| formula | system | functional | remark | result |
|---|---|---|---|---|
| surface reaction cyclo[CH$_{2}$CH$_{2}$CH$_{2}$CH$_{2}$CH$_{2}$CH$_{2}$](ads) → cyclo[CH$_{2}$CH$_{2}$CH$_{2}$CH$_{2}$CH$_{2}$CH](ads) + H(ads) on Mo(321) | - | harmonic transition-state theory on RPBE//rev-vdW-DF2 | the reactant is unbound in this method, so this means little | log10 of the forward rate constant in s⁻¹ (200 °C) 6.3; log10 of the forward rate constant in s⁻¹ (300 °C) 7.5; log10 of the forward rate constant in s⁻¹ (400 °C) 8.3 |
| the reaction Ru(Me-amd)(CO)* → Ru(CO)* + Me-amd* on Ru(10-11) | Me-amd: N,N'-dimethylacetamidinate | harmonic transition-state theory on r2SCAN+rVV10//rev-vdW-DF2 | the same calculation in rev-vdW-DF2 missed its lab check on barriers; close to its periodic image, so may depend on the cell's size | log10 of the forward rate constant in s⁻¹ (200 °C) 9.2; log10 of the forward rate constant in s⁻¹ (300 °C) 10.1; log10 of the forward rate constant in s⁻¹ (400 °C) 10.8 |
| the reaction CH2CHCO* → CHCHCO* + H* on Rh(111) | - | harmonic transition-state theory on rev-vdW-DF2 | this method missed its lab check on barriers | log10 of the forward rate constant in s⁻¹ (200 °C) 8.7; log10 of the forward rate constant in s⁻¹ (300 °C) 9.5; log10 of the forward rate constant in s⁻¹ (400 °C) 10.0; log10 of the backward rate constant in s⁻¹ (300 °C, per site at unit coverages) 8.1 |
| CH$_{3}$CH$_{2}$CH$_{2}$* → CH$_{3}$CH$_{2}$CH* + H* on Ir(111) | - | harmonic transition-state theory on RPBE//rev-vdW-DF2 | - | log10 of the forward rate constant in s⁻¹ (200 °C) 10.5; log10 of the forward rate constant in s⁻¹ (300 °C) 11.0; log10 of the forward rate constant in s⁻¹ (400 °C) 11.3; log10 of the backward rate constant in s⁻¹ (300 °C, per site at unit coverages) 9.0 |
| the reaction C2H4* → CH2CH* + H* on Al/Ni-terminated NiAl(110) | - | harmonic transition-state theory on RPBE//rev-vdW-DF2 | the reactant is unbound in this method, so this means little | log10 of the forward rate constant in s⁻¹ (200 °C) 2.3; log10 of the forward rate constant in s⁻¹ (300 °C) 4.1; log10 of the forward rate constant in s⁻¹ (400 °C) 5.3 |
| surface reaction NH(ads) → H(ads) + N(ads) on Al/Sc-terminated Al$_{3}$Sc(111) | - | harmonic transition-state theory on optB88-vdW//rev-vdW-DF2 | the same calculation in rev-vdW-DF2 missed its lab check on barriers | log10 of the forward rate constant in s⁻¹ (200 °C) -3.5; log10 of the forward rate constant in s⁻¹ (300 °C) -0.6; log10 of the forward rate constant in s⁻¹ (400 °C) 1.5; log10 of the backward rate constant in s⁻¹ (300 °C, per site at unit coverages) 1.3 |
| decomposition of surface-bound CH$_{2}$NH to surface-bound CH$_{2}$ and NH on silicon-terminated CoSi$_{2}$(111) | - | harmonic transition-state theory on r2SCAN+rVV10//rev-vdW-DF2 | the same calculation in rev-vdW-DF2 missed its lab check on barriers; the barrier may be too low, as DFT didn't follow the whole path | log10 of the forward rate constant in s⁻¹ (200 °C) 2.6; log10 of the forward rate constant in s⁻¹ (300 °C) 4.5; log10 of the forward rate constant in s⁻¹ (400 °C) 5.9; log10 of the backward rate constant in s⁻¹ (300 °C, per site at unit coverages) 7.0; log10 of the reaction probability per collision from the gas (300 °C) 0.0 |
| the reaction SiH2Br2* → SiHBr2* + H* on Si-terminated C54-TiSi2(111) | - | harmonic transition-state theory on RPBE//rev-vdW-DF2 | no saddle, as the path falls straight to the products; the reactant is unbound in this method, so this means little | log10 of the forward rate constant in s⁻¹ (200 °C) 13.0; log10 of the forward rate constant in s⁻¹ (300 °C) 13.1; log10 of the forward rate constant in s⁻¹ (400 °C) 13.0 |
| OCHNCH(O)CO* → OCHNCHCO* + O* on Cu(111) | - | harmonic transition-state theory on rev-vdW-DF2 | this method missed its lab check on barriers | log10 of the forward rate constant in s⁻¹ (200 °C) 3.8; log10 of the forward rate constant in s⁻¹ (300 °C) 5.3; log10 of the forward rate constant in s⁻¹ (400 °C) 6.4; log10 of the backward rate constant in s⁻¹ (300 °C, per site at unit coverages) 8.0 |
| the reaction cyclo[CH(Si)CHCHCHCH]* → (Cp)* + Si* on Si-terminated hexagonal MoSi2(10-11) | - | harmonic transition-state theory on optB88-vdW//rev-vdW-DF2 | the same calculation in rev-vdW-DF2 missed its lab check on barriers | log10 of the forward rate constant in s⁻¹ (200 °C) 1.3; log10 of the forward rate constant in s⁻¹ (300 °C) 3.6; log10 of the forward rate constant in s⁻¹ (400 °C) 5.2; log10 of the backward rate constant in s⁻¹ (300 °C, per site at unit coverages) 7.5 |
| splitting of chemisorbed AlCl3F into adsorbed AlCl3 and a fluorine adatom on Al-terminated RuAl(100) | - | harmonic transition-state theory on optB88-vdW//rev-vdW-DF2 | the same calculation in rev-vdW-DF2 missed its lab check on barriers | log10 of the forward rate constant in s⁻¹ (200 °C) 6.5; log10 of the forward rate constant in s⁻¹ (300 °C) 7.7; log10 of the forward rate constant in s⁻¹ (400 °C) 8.6; log10 of the backward rate constant in s⁻¹ (300 °C, per site at unit coverages) 9.6 |
| acac* → CH$_{3}$CCHC(CH$_{3}$)O* + O* reaction on aluminum/cobalt-terminated CoAl(110) | acac: acetylacetonate | harmonic transition-state theory on rev-vdW-DF2 | this method missed its lab check on barriers | log10 of the forward rate constant in s⁻¹ (200 °C) 7.5; log10 of the forward rate constant in s⁻¹ (300 °C) 8.5; log10 of the forward rate constant in s⁻¹ (400 °C) 9.3; log10 of the backward rate constant in s⁻¹ (300 °C, per site at unit coverages) 5.5 |
| the reaction CH3CH2CH3* → CH3CH2CH2* + H* on Al-terminated Al3Ti(110) | - | harmonic transition-state theory on RPBE//rev-vdW-DF2 | the reactant is unbound in this method, so this means little | log10 of the forward rate constant in s⁻¹ (200 °C) -6.8; log10 of the forward rate constant in s⁻¹ (300 °C) -3.6; log10 of the forward rate constant in s⁻¹ (400 °C) -1.3 |
| reaction Mo(N(CH3)2)(NH)* → Mo(N(CH3)2)* + NH* on Mo/N-terminated β-Mo2N(001) | - | harmonic transition-state theory on rev-vdW-DF2 | this method missed its lab check on barriers | log10 of the forward rate constant in s⁻¹ (200 °C) -2.5; log10 of the forward rate constant in s⁻¹ (300 °C) 0.2; log10 of the forward rate constant in s⁻¹ (400 °C) 2.1; log10 of the backward rate constant in s⁻¹ (300 °C, per site at unit coverages) 6.4 |
| CCC* → C2* + C* on Si-terminated NiSi$_{2}$(111) | - | harmonic transition-state theory on optB88-vdW//rev-vdW-DF2 | the same calculation in rev-vdW-DF2 missed its lab check on barriers; the surface itself rearranges | log10 of the forward rate constant in s⁻¹ (200 °C) -4.6; log10 of the forward rate constant in s⁻¹ (300 °C) -1.5; log10 of the forward rate constant in s⁻¹ (400 °C) 0.6; log10 of the backward rate constant in s⁻¹ (300 °C, per site at unit coverages) 5.5 |
| decomposition of adsorbed SiH$_{2}$N(C(CH$_{3}$)(NCH(CH$_{3}$)$_{2}$))(CH(CH$_{3}$)$_{2}$) to adsorbed N,N'-diisopropylacetamidinate and adsorbed SiH$_{2}$ on the Ni termination of δ-Ni$_{2}$Si(100) (indexed with b < a < c) | iPr-amd: N,N'-diisopropylacetamidinate | harmonic transition-state theory on rev-vdW-DF2 | this method missed its lab check on barriers | log10 of the forward rate constant in s⁻¹ (200 °C) 7.1; log10 of the forward rate constant in s⁻¹ (300 °C) 8.0; log10 of the forward rate constant in s⁻¹ (400 °C) 8.7; log10 of the backward rate constant in s⁻¹ (300 °C, per site at unit coverages) 8.7 |
| decomposition of chemisorbed or physisorbed CH$_{3}$CCHC to surface-bound CH$_{2}$CCHC and H on Co/Si-terminated CoSi(100) | - | harmonic transition-state theory on r2SCAN+rVV10//rev-vdW-DF2 | the same calculation in rev-vdW-DF2 missed its lab check on barriers; the slab's lower magnetic state isn't used | log10 of the forward rate constant in s⁻¹ (200 °C) 5.7; log10 of the forward rate constant in s⁻¹ (300 °C) 7.0; log10 of the forward rate constant in s⁻¹ (400 °C) 7.9; log10 of the backward rate constant in s⁻¹ (300 °C, per site at unit coverages) 10.5 |
| elementary step CH$_{3}$CCH* → CH$_{3}$CC* + H* on the Al-terminated (110) surface of γ-TiAl | - | harmonic transition-state theory on RPBE//rev-vdW-DF2 | - | log10 of the forward rate constant in s⁻¹ (200 °C) 8.6; log10 of the forward rate constant in s⁻¹ (300 °C) 9.4; log10 of the forward rate constant in s⁻¹ (400 °C) 10.0; log10 of the backward rate constant in s⁻¹ (300 °C, per site at unit coverages) 6.5; log10 of the reaction probability per collision from the gas (300 °C) 0.0 |
| the reaction CH3F* → CH3* + F* on N-terminated ε-TaN(10-11) | - | harmonic transition-state theory on RPBE//rev-vdW-DF2 | a structure isn't fully relaxed | log10 of the forward rate constant in s⁻¹ (200 °C) 10.7; log10 of the forward rate constant in s⁻¹ (300 °C) 11.2; log10 of the forward rate constant in s⁻¹ (400 °C) 11.5; log10 of the backward rate constant in s⁻¹ (300 °C, per site at unit coverages) -16.1; log10 of the reaction probability per collision from the gas (300 °C) -2.0 |
| scission of surface-bound CHCO into surface-bound CH and CO on W(110) | - | harmonic transition-state theory on rev-vdW-DF2 | this method missed its lab check on barriers | log10 of the forward rate constant in s⁻¹ (200 °C) 4.7; log10 of the forward rate constant in s⁻¹ (300 °C) 6.2; log10 of the forward rate constant in s⁻¹ (400 °C) 7.2; log10 of the backward rate constant in s⁻¹ (300 °C, per site at unit coverages) 2.4 |